Computed values

With HSE06@PBE, we obtain for a two-dimensional structure of ordered W0.5Mo0.5Te2 [Cm, monoclinic] (1-layer slab) a calculated bandgap of 1.55 eV.